First-principles data

formula & functional & separation work [J/m2] & minimum atom–atom distance between film and substrate [angstrom] & interfacial dipole [eV] \\
\hline
Pnma GaO2H(100) on Pnma AlO2H(100) & r²SCAN+rVV10 & 1.72 & 2.01 & 0.386 \\